{"compound": "triclinic In₂Ga₃AlAs₆", "space_group": "P1", "system": "+1.2% (001) biaxial strain", "method": "PBEsol", "remark": "doubtful: it relaxed to a cell whose proportions differ from the given one's by over 8%", "atomic volume [A^3/atom]": 25}